Computed values

An As-on-Ge substitution (As$_{Ge}$) (9-fold site) in Y$_{5}$Ge$_{3}$ (Fmmm, #69) (on 1 of 12 sublattice sites) was studied in DFT-r2SCAN, where its density of electronic states g(E) within roughly 0.4 eV on either side of the Fermi level equals 0.893 states/eV per atom.
cabriite (Pd$_{2}$CuSn) was studied in r²SCAN+rVV10, where its formation energy from the elements equals -0.35 eV/atom.